When glassy Ta12.8Si11.2Hf7.2O68.8 is calculated with r²SCAN with HSE06's shift (remark: a learned potential made the glass), the computed optical band gap (Tauc) is 5.05 eV and the index of refraction at 633 nm is 1.836.
When glassy AsSe (atomic ratio As:Se = 21:79) is calculated with r²SCAN+rVV10 (remark: a learned potential made the glass), the ρ is 4.270 g/cm3, the tensile modulus is 12.9 GPa, the mean coordination number (MCN) is 2.20, the avg. bond length is 2.396 Å and the formation energy E_f is 0.0300 eV atom⁻¹.
We ran DFT (r2SCAN) on glassy SiB2.524N1.238 (2.115 g/cc) (remark: a learned potential made the glass) and found that its DC dielectric constant is 12.0.
We ran DFT (r2SCAN) on glassy Si31Zn3.4O65.5 (remark: a learned potential made the glass) and found that its DC dielectric constant is 4.31.
We ran r²SCAN with HSE06's shift on glassy Zn31.6In7.7Sn5.9O54.9 (remark: a learned potential made the glass) and found that its index of refraction at 633 nm is 2.102.
We ran r²SCAN+rVV10 on glassy Hf29.1Sr6.4O64.5 (remark: a learned potential made the glass) and found that its ρ is 8.466 g/cm3, its tensile modulus is 125 GPa, its average cation coordination number is 6.40, its avg. bond length is 2.196 Å and its formation energy E_f is -3.69 eV atom⁻¹.
When glassy Nb17Hf9.3Ta3.6O70.1 is calculated with r²SCAN+rVV10 (remark: a learned potential made the glass), the ρ is 5.840 g/cm3, the tensile modulus is 73.7 GPa, the average cation coordination number is 5.88, the avg. bond length is 2.019 Å and the formation energy E_f is -3.10 eV atom⁻¹.
When glassy GeAsSbSe (atomic ratio Ge:As:Sb:Se = 14:50:5:31) is calculated with DFT (r2SCAN) (remark: a learned potential made the glass), the DC dielectric constant is 14.1.
We ran r²SCAN+rVV10 on glassy GeAsTeSe (atomic ratio Ge:As:Te:Se = 6:10:76:8) (remark: a learned potential made the glass) and found that its ρ is 5.462 g/cm3, its tensile modulus is 19.2 GPa, its mean coordination number (MCN) is 2.38, its avg. bond length is 2.723 Å and its formation energy E_f is 0.0892 eV atom⁻¹.
We ran DFT (r2SCAN) on glassy Al19.4Ta9La5Si2.5O64.1 (remark: a learned potential made the glass) and found that its DC dielectric constant is 11.5.
We ran DFT (r2SCAN) on amorphous Ge43As17Se40 (remark: a learned potential made the glass) and found that its DC dielectric constant is 17.1.
When amorphous Bi53W38Ti9 oxide is calculated with r²SCAN with HSE06's shift (remark: a learned potential made the glass), the computed optical band gap (Tauc) is 3.57 eV and the index of refraction at 633 nm is 2.186.
We ran r²SCAN+rVV10 on glassy Sn23.4In6.5Hf4.5O65.6 (remark: a learned potential made the glass) and found that its ρ is 7.073 g/cm3, its tensile modulus is 133 GPa, its average cation coordination number is 6.00, its avg. bond length is 2.100 Å and its formation energy E_f is -2.02 eV atom⁻¹.
When glassy AsSbTeSe (atomic ratio As:Sb:Te:Se = 19:23:23.8:34.2) is calculated with a learned potential, the ρ is 5.182 g/cm3, the atomic number density is 31.33 atoms/nm³ and the average CN is 2.628.
We ran DFT (r2SCAN) on glassy Al36.7Hf2.8O60.6 (remark: a learned potential made the glass) and found that its DC dielectric constant is 9.62.
We ran r²SCAN with HSE06's shift on glassy La11.1Pb9.6Te17.7O61.6 (remark: a learned potential made the glass) and found that its computed optical band gap (Tauc) is 3.42 eV and its index of refraction at 633 nm is 2.112.
When glassy Hf–Si–O–N (25.4 at.% Hf, 10.4 at.% Si, 49.4 at.% O and 14.8 at.% N) is calculated with r²SCAN+rVV10 (remark: a learned potential made the glass), the ρ is 7.815 g/cm3, the tensile modulus is 144 GPa, the average cation coordination number is 5.56, the avg. bond length is 2.029 Å and the formation energy E_f is -2.99 eV atom⁻¹.
When amorphous Zn44Sn37In19 oxide is calculated with r²SCAN+rVV10 (remark: a learned potential made the glass), the ρ is 6.412 g/cm3, the tensile modulus is 117 GPa, the average cation coordination number is 5.20, the avg. bond length is 2.061 Å and the formation energy E_f is -1.70 eV atom⁻¹.
When glassy GeSiTe (atomic ratio Ge:Si:Te = 32:33:35) is calculated with r²SCAN with HSE06's shift (remark: a learned potential made the glass; this method failed a lab check: Tauc gap, between like materials), the computed optical band gap (Tauc) is 0.660 eV.
When glassy GeSbTe (atomic ratio Ge:Sb:Te = 7:40:53) is calculated with r²SCAN with HSE06's shift (remark: a learned potential made the glass), the index of refraction at 1550 nm is 5.120.
When amorphous Si43Al37Ca20 oxynitride with 37% N is calculated with r²SCAN+rVV10 (remark: a learned potential made the glass), the ρ is 2.900 g/cm3, the tensile modulus is 132 GPa, the average cation coordination number is 4.54, the avg. bond length is 1.947 Å and the formation energy E_f is -2.42 eV atom⁻¹.
We ran r²SCAN with HSE06's shift on amorphous Si88Mg12 oxynitride with 19% N (remark: a learned potential made the glass) and found that its computed optical band gap (Tauc) is 5.93 eV and its index of refraction at 633 nm is 1.605.
When glassy Hf–Al–O–N (31.6 at.% Hf, 7.9 at.% Al, 31.5 at.% O and 29 at.% N) is calculated with DFT (r2SCAN) (remark: a learned potential made the glass), the DC dielectric constant is 22.4.
When glassy Sn21.4Si6.3Ga3.9Zn3.5O64.9 is calculated with r²SCAN with HSE06's shift (remark: a learned potential made the glass), the computed optical band gap (Tauc) is 2.65 eV and the index of refraction at 633 nm is 1.946.
We ran r²SCAN with HSE06's shift on glassy Ga23Zn21.2O55.8 (remark: a learned potential made the glass) and found that its index of refraction at 633 nm is 1.926.
We ran r²SCAN with HSE06's shift on glassy Y23.5Nb10Ti2.1O64.4 (remark: a learned potential made the glass) and found that its computed optical band gap (Tauc) is 4.55 eV and its index of refraction at 633 nm is 2.100.
When glassy Si–La–Al–O–N (25.3 at.% Si, 14.1 at.% La, 2.1 at.% Al, 25.7 at.% O and 32.8 at.% N) is calculated with r²SCAN+rVV10 (remark: a learned potential made the glass), the ρ is 4.398 g/cm3, the tensile modulus is 120 GPa, the average cation coordination number is 4.96, the avg. bond length is 2.120 Å and the formation energy E_f is -2.19 eV atom⁻¹.
We ran r²SCAN+rVV10 on glassy La33Hf5.8O61.2 (remark: a learned potential made the glass) and found that its ρ is 6.588 g/cm3, its tensile modulus is 81.2 GPa, its average cation coordination number is 6.33, its avg. bond length is 2.404 Å and its formation energy E_f is -3.69 eV atom⁻¹.
When glassy SiTe (atomic ratio Si:Te = 23:77) is calculated with DFT (r2SCAN) (remark: a learned potential made the glass), the DC dielectric constant is 16.9.
We ran DFT (r2SCAN) on glassy GeSbTeSe (atomic ratio Ge:Sb:Te:Se = 49:6:18:27) (remark: a learned potential made the glass) and found that its DC dielectric constant is 27.1.
When glassy Al–Si–O–N (23.6 at.% Al, 17.1 at.% Si, 38.5 at.% O and 20.7 at.% N) is calculated with r²SCAN with HSE06's shift (remark: a learned potential made the glass), the computed optical band gap (Tauc) is 5.12 eV and the index of refraction at 633 nm is 1.778.
When amorphous In41Si24Ga22Sn13 oxide is calculated with r²SCAN+rVV10 (remark: a learned potential made the glass), the ρ is 5.340 g/cm3, the tensile modulus is 89.6 GPa, the average cation coordination number is 4.94, the avg. bond length is 1.983 Å and the formation energy E_f is -2.12 eV atom⁻¹.